DFT results

At the r2SCAN with spin–orbit coupling level, C15H11FO (P-1) shows a spin splitting ΔE_VB of 0.00 meV, a coefficient α of the SOC-induced valence-band spin splitting of 0.00 eV Å, a spin splitting of the conduction band of 0.00 meV and a conduction-band spin-splitting coefficient α of 0.00 eV Å.